Crystal  System  Theory  Remark  Formation energy at the electrode's Fermi level (against hcp Ti and hcp Hf) [eV]
Ti substituting for Hf in a TiN(001)/monoclinic HfO2(010)/TiN(001) stack carrying 7.5 extra O atoms per nm²  2.9 Å from the electrode surface plane at interface 1, coordinated by 7 O, 9.4×10¹³ cm⁻²  GGA-PBEsol  one site in one model; not checked against measurements  1.19